collision-limit rate theory on PBE0-D3(BJ)//ωB97X-D3(BJ) run on gas-phase conversion of HfF₄ to Hf(CH₃S)F₃ via protonolysis by CH₃SH with release of HF (remark: the same calculation in ωB97M-V missed its lab check on rates; no saddle was found, and the real rate may be far lower) finished: log10 k∞ at 100 °C (upper limit, k∞ in cm³ molecule⁻¹ s⁻¹) = -22.0, log10 k∞ at 200 °C (upper limit, k∞ in cm³ molecule⁻¹ s⁻¹) = -19.3, log10 k∞ at 300 °C (upper limit, k∞ in cm³ molecule⁻¹ s⁻¹) = -17.6, log10 k∞ at 400 °C (upper limit, k∞ in cm³ molecule⁻¹ s⁻¹) = -16.4
r2SCAN molecular dynamics run on pristine W(110) after an uptake of 7.1 Cl atoms nm⁻², recoil ejection of WCl2 from the surface, kick along the outward normal to the group WCl2 as a whole with ligands that it shared with its neighbours, which has 10 W-W and 4 Cl-W bonds to the surface and whose W lies 1.93 Å below the highest atom, 0.85 nm² cell at 0 K, one trajectory after a recoil of 11.87 eV finished: vertical displacement of WCl₂ at 17.2 fs = 0.500 Å, vertical displacement of WCl₂ at 36.1 fs = 1.00 Å, vertical displacement of WCl₂ at 60.17 fs = 1.55 Å, vertical displacement of WCl₂ at 84.88 fs = 2.03 Å, vertical displacement of WCl₂ at 114.19 fs = 2.51 Å, vertical displacement of WCl₂ at 154.38 fs = 3.02 Å
r2SCAN on HSE06 geometries run on zinc-blende GaAs, Se_As–Hᵢ pair, charge +1, spin 1/2, about C3v symmetry, nucleus: As with 4 Ga at 2.42 to 2.45 Å, 4.61 Å from the atom with the most spin, mean of 3 alike (remark: this charge is never the stable one) finished: quadrupole coupling constant e²qQ/h of ⁷⁵As = -10.0 MHz, site spin magnetisation (Voronoi-cell integration) = 0.036 electrons
r2SCAN + one-dimensional multiphonon theory with HSE06 coupling run on Si-I, Al_Si–Ga_Si pair, net spin 0 μB at charge 0 and 1 μB at charge -1 (remark: such values missed their lab check badly, and real capture can be far faster) finished: direct multiphonon electron capture cross-section at room temperature, charge state 0 = 1.3e-17 cm²
DFT (r2SCAN) run on Mo3Si (Pm-3n), interstitial P, another low site, P next to 5 Mo and 2 Si, host Mo displaced off the lattice sites, 1.22 Å from the nearest ideal Mo site finished: Bader charge on P = -1.08 e, Bader atomic volume of phosphorus = 13.7 Å3
r2SCAN+rVV10 run on a free-standing (0001) film of 6 cation layers cut from wurtzite (P63mc) ZnO, 2×2 cell, with 4 × (OH⁻ added on the positive face and H⁺ added on the negative face) per 36 Å² cell (remark: not checked against measurements; without spin, though a triplet is lower in r2SCAN+rVV10) finished: bulk-normalized polar displacement at the slab center (component along the bulk polarization) = 106 %, magnitude of the in-plane cation off-centering relative to the anions at the slab center = 0.001 Å, surface-normal component of the polar displacement at mid-thickness (cations vs. anions, toward the positive face) = 0.660 Å
DFT (r2SCAN) run on amorphous In-Ga-Zn oxide (In:Ga:Zn = 2:1:3), Zn atom (bonded to 4 O; 3.13 Å from the defect) at an O vacancy holding one H (charge -1; as H on metal; the missing O was bonded to 2 In and 1 Ga; nearest metals Ga at 2.0 Å, In at 2.4 Å, In at 2.4 Å, Zn at 3.1 Å and Ga at 3.1 Å) (remark: such values missed their lab check; a learned potential made the glass; it may ionize in a larger cell; metals trap two of the electrons, and in HSE06 such forms are almost never as stable as charge +1; includes a lasting rearrangement of the glass) finished: zinc-67 quadrupolar coupling C_Q = 25.8 MHz, EFG tensor asymmetry = 0.77
ωB97M-V/SMD//B3LYP-D4 with no outer waters run on [Cr(C₂H₈NO)(OH)(H₂O)₄]³⁺ dissolved in water, octahedral, quartet, ligand bound by 1 alcohol OH, protonated at amine N and coordinated alcohol O; ligand, in any protonation state: ethanolamine finished: IAO charge on Cr = 1.58 e, intrinsic atomic orbital charge on the ethanolamine ligand = 1.11 e, average H2O ligand charge (IAO) = 0.20 e, IAO charge on the hydroxide ligand = -0.47 e, IAO partial charge of the most positively charged hydrogen atom = 0.450 e, atomic spin population of chromium = 2.91
vdW-DF2 run on BH3 adsorbed on bare cubic TaN(100), distorted, coverage 0.65 per nm², intact (remark: the thin slab distorts; the surface is metastable, as it has a lower form) finished: min. d(B–N), adsorbate B to surface N = 1.52 Å
HSE06-D3(BJ)//r2SCAN+rVV10 run on α-PdCl2(110), reaction Pd* + N2H4(g) → Pd(N2H4)* at a top Pd atom (originally bonded to 4 Cl), 1.55 nm² cell (remark: not checked against measurements) finished: ΔE_rxn for the ligand-uptake step = -0.54 eV
DFT (r2SCAN) run on F-43m AlAs with [Mg_Al] = 1.4×10²¹ cm⁻³ (6.25% of Al sites), periodic array of neutral dopants, at the undoped r2SCAN lattice, site symmetry -43m (remark: not checked against measurements) finished: average distance from Mg to its nearest neighbors = 2.557 Å, off-centre displacement of magnesium = 0.00 Å, mean bond distance between the atom to be replaced and its first neighbours in the perfect host crystal = 2.459 Å
LAK with a full core hole on r2SCAN geometries run on amorphous In-Ga-Zn oxide (In:Ga:Zn = 2:2:1), O atom (neighbours Ga at 1.86 Å (which has 4 O), Ga at 1.88 Å (4 O), In at 2.18 Å (5 O)), defect-free, quenched sample 6, 1 eV broadening, energy scale calibrated to ZnO's measured peak (remark: not checked against measurements; a learned potential made the glass) finished: cross section at the 1st of 3 maxima in the O K-edge NEXAFS spectrum = 0.96 Mb, maximum cross-section σ_max of O K-edge absorption peak 2 of 3 = 1.01 Mb, oxygen K-edge X-ray absorption cross section at peak 3 of 3 = 0.37 Mb
DD-r2SCAN run on rutile SnO2 (P42/mnm), Fe on Sn's site, in its lowest form at each charge (remark: not checked against measurements) finished: ε(+/0) − Ev = 0.95 eV, pressure derivative of the (+1/0) level position above the valence-band maximum = 26 meV/GPa, linear pressure coefficient of E_CBM − ε(+1/0) = 28 meV/GPa
DFT (r2SCAN) run on PtAl (P213), O at a vacancy of Pt near Pt on Al's site finished: defect relaxation volume (216-site supercell) = 2.6 Å3, shortest defect–Al distance = 1.83 Å, QTAIM charge of the O defect atom = -1.74 e
HISS run on α-Al₂O₃ (R3̄c, #167), Zn_Al, net spin 1 μB at charge 0 and 0 μB at charge -1 finished: mass-weighted displacement ΔQ between charge states 0 and -1 = 1.64 amu^½ Å, maximum ionic displacement between the 0 and -1 charge states = 0.16 Å
RPBE on r2SCAN geometries run on Ni3 Si1 (Pm3̄m, #221), vacancy-assisted manganese migration, on Ni's site, paired with a vacancy of Ni (remark: the same calculation in r2SCAN missed its lab check; an upper bound) finished: Q at fixed vacancy concentration = 0.90 eV
hybrid DFT (HSE06) run on Ge vacancy near the interface of a HfO₂/SiO₂ bilayer on Si₀.₇₅Ge₀.₂₅(001) strained to match Si, 1.7 Å into the Si0.75Ge0.25 from interface 4, the lower (001) face of Si0.75Ge0.25 against SiO2, at a site bonded to 4 Si (remark: one site in one model; one charge is only metastable; includes a wider rearrangement of the stack; the defect moves or rebonds away from this site; this method missed its lab check; includes rebonding) finished: vertical charge transition level above the Si₀.₇₅Ge₀.₂₅ VBM (charge -1 → 0) = 0.83 eV, E_rel (q: -1 → 0, after the vertical transition) = 0.45 eV, mass-weighted displacement ΔQ between charge states 0 and -1 = 3.8 amu^½ Å
r2SCAN+rVV10//rev-vdW-DF2 run on the reaction SiHBr3* → SiBr3* + H* on Si-terminated HfSi(210) (axes b < c < a) (remark: not checked against measurements) finished: reaction energy with each species adsorbed separately = -0.35 eV
rev-vdW-DF2 run on bare CoSi2(111), ending in a Si-Co-Si trilayer, ordered monolayer of the phosphonic acid C6H7O3P (R-PO(OH)2 → RPO3H* + ½ H2, R = phenyl), 4.1 molecules per nm², 2 per cell (remark: this kind of calculation missed its lab check; such changes were mostly too negative; a proton has passed between the heads, so the equation gives their average form; includes a rearrangement of the surface) finished: work function difference (coated minus uncoated) = -2.79 eV
DFT (LDA) run on bilayer of WSiGeN4 (N-Si-N-W-N-Ge-N from the bottom) sliding from AbBcBbA BcCaCcB to AbBcBbA CaAbAaC stacking, sites lettered from the bottom, anions in capitals (remark: not checked against measurements) finished: in-plane lattice parameter a constrained to the monolayer value = 2.932 Å, change in the electrostatic potential step (top vacuum minus bottom vacuum) = -268.6 mV, magnitude of ΔP_2D/2 on switching (out-of-plane dipole per unit area) = 1.189 pC/m, sliding barrier (out of AbBcBbA CaAbAaC stacking) = 15.50 meV per unit cell, sliding barrier per area (out of AbBcBbA CaAbAaC stacking) = 2.082 meV/Å², sliding barrier (out of AbBcBbA BcCaCcB stacking) = 8.89 meV per unit cell
r2SCAN-D4//ωB97X-D3(BJ) run on gas-phase dissociative ionization e⁻ + SbCl2(OiPr) → SbCl(OiPr) + Cl⁺ + 2 e⁻ (remark: not checked against measurements) finished: 0 K thermochemical threshold energy = 16.61 eV
HISS run on H2O impurity (one molecule, intact or as two OH) in amorphous 1:4:1 In-Ga-Zn oxide, at a site beside a void where it rests at charge 0 as two hydroxyls, with O bonded to Zn at 2.01 Å, Zn at 2.08 Å, In at 2.17 Å, and O bonded to Ga at 1.98 Å, Ga at 1.98 Å, Fermi level at the conduction band minimum, against water vapour (remark: a learned potential made the glass; not checked against measurements, and a related check on crystals missed; without dispersion; one site in one model) finished: defect formation energy, q = 0 = -0.21 eV
hybrid DFT (HSE06) run on beta-Si₃N₄ (P6₃/m, #176), Mg_Si–Ti_Si pair, net spin 1 μB at charge +1 and 0 μB at charge 0 (remark: such values missed their lab check) finished: effective vibrational quantum ħΩ at charge +1 along the generalized coordinate Q between charge states +1 and 0 = 54 meV, Franck–Condon relaxation energy in charge state 0 after a vertical transition from charge state +1 = 0.84 eV, Huang–Rhys S of the final charge state 0 after a vertical transition at the geometry of charge state +1 = 11, effective vibrational quantum ħΩ at charge 0 along the generalized coordinate Q between charge states +1 and 0 = 67 meV, PL band width W(0 K) for electron capture by the +1 state = 0.64 eV
LAK on r2SCAN+rVV10 geometries run on Mn-substituted 2H-WS₂ (P63/mmc, 4.17% of W replaced, N_Mn = 7.7×10²⁰ cm⁻³), bulk layered crystal, periodic array of neutral dopants, at the undoped r2SCAN+rVV10 lattice, site symmetry mm2, no spin-orbit coupling (remark: not checked against measurements; another form is close in energy, and other methods may prefer it; the valence band edge is ill-defined) finished: energy shift on doping of the lowest component of the split valence band maximum in the majority-spin channel = -0.331 eV, spectral weight of the lowest level of the split valence band edge (majority spin) = 41 %, change in energy with doping of the next-to-lowest level split from the top of the valence band, for majority spin = 0.090 eV, spectral weight of the next-to-lowest majority-spin level formed by the splitting of the top of the valence band = 33 %, dopant-induced energy shift of the third-lowest component of the split VBM, majority-spin channel = 0.531 eV, spectral weight of the third-lowest component of the split valence band edge, spin majority = 23 %
hybrid DFT (HSE06) run on ferroelectric orthorhombic HfO₂, F_O–Ti_Hf pair, charge +2, spin 1/2, on the O site with 3 Hf at a mean 2.10 Å, about C1 symmetry, nucleus: O with 1 Ti at 2.10 Å, 2 Hf at 2.16 to 2.33 Å and 1 O at 2.23 Å, with the most spin (remark: the electron may be partly the host's own) finished: principal component of A(¹⁷O) with the smallest absolute value = 30.2 MHz, intermediate-magnitude principal value of the ¹⁷O hyperfine tensor = 31.9 MHz, ¹⁷O A-tensor eigenvalue of largest magnitude = -249 MHz, core contribution to the ¹⁷O Fermi contact term = 81.2 MHz
r2SCAN+rVV10 with HSE06 band edges run on rock-salt PbSe (Fm-3m), interstitial Al, with the pure elements as reservoirs (remark: a lower state may be missing; not checked against measurements) finished: formation energy (EF = Eg/2) = 0.20 eV, stable charge state q at midgap EF = 3 e
HSE06 on r2SCAN geometries run on indium gallium oxide (amorphous, 2 In per 1 Ga), O atom (bonded to 1 In and 2 Ga; 2.49 Å from the defect) at interstitial H (charge -1; as H on metal; nearest metals In at 1.8 Å, Ga at 2.5 Å, Ga at 2.8 Å, Ga at 2.9 Å and Ga at 3.0 Å) (remark: such values missed their lab check; a learned potential made the glass; usually not the lowest form at this charge; includes a lasting rearrangement of the glass; the sign means little, as η is near 1) finished: C_Q(¹⁷O) = 4.92 MHz
r2SCAN ΔSCF on r2SCAN+rVV10 geometries run on clean Ta(110) surface, As atom (bonded to 4 Ta of the surface) of reacted AsH3 (split into As (on Ta) and 3 × H (on Ta)), coverage 0.81 per nm² (remark: its lab check passed, but had no case like this; its calibration, in a metal, may not carry over; other products may be lower) finished: As 3d5/2 BE (vs. EF, one-point calibration to experiment) = 39.66 eV
r2SCAN+rVV10 run on 0.8 HCl nm⁻² on initially bare hexagonal La₂O₃(0001), 1.20 nm² cell finished: surface-modification-induced change in vacuum level relative to the electrostatic potential at the slab center = 0.43 eV
r2SCAN+rVV10 on rev-vdW-DF2 geometries run on bare Cu(100) surface, ordered monolayer of the alcohol C4H10O (R-OH → RO* + ½ H2, R = butyl), 3.94 molecules per nm², 1 per cell (remark: this kind of calculation missed its lab check; such changes were mostly too negative) finished: work function difference (coated minus uncoated) = -1.35 eV
rev-vdW-DF2 with HSE06 band edges run on MgAl2O4 spinel (Fd-3m), Rh on Mg's site, with the pure elements as reservoirs (remark: not checked against measurements) finished: formation energy (EF = Eg/2) = 7.47 eV, stable charge state q at midgap EF = 0.00 e
r2SCAN+rVV10 run on Si₀.₅Ge₀.₅(100) fully covered by OH–Si–Ge–H dimers, with the adsorbates on alternating sides of the row, etch step (*GeH)(*Si)2Si(OH) + H2O(g) + H2O(g) → (*Si)2Si(OH)2 + *GeH2 + H2O(g) (H2O breaking the Si-Ge dimer bond, with a second H2O as the proton's relay), at the Si that starts bonded to O at 1.66, Si at 2.35, Si at 2.36 and Ge at 2.47 Å, whose 2.47 Å bond breaks, 1.22 nm² cell (remark: one random arrangement of the alloy) finished: change in the slab's outward dipole per simulation cell on going from the unreacted surface to the saddle point = 0.24 e Å, q_Hirshfeld(reacting Ge, TS) = -0.08 e, q_Hirshfeld(reacting Si, TS) = 0.29 e, dipole moment change Δμz per cell (z pointing out of the surface, after minus before the step, any volatile product removed) = -0.07 e Å